InGaZnO4 with an amorphous structure, In atom (bonded to 6 O; 2.94 Å from the defect) at interstitial H (charge -1; as H on metal; nearest metals Ga at 1.8 Å, In at 2.0 Å, Ga at 2.9 Å, In at 2.9 Å and In at 3.0 Å)
functional: LAK on r²SCAN geometries
remark: such values missed their lab check, which had only other elements; a learned potential made the glass; usually not the lowest form at this charge; the sign means little, as η is near 1
¹¹⁵In NQCC (C_Q): -134 MHz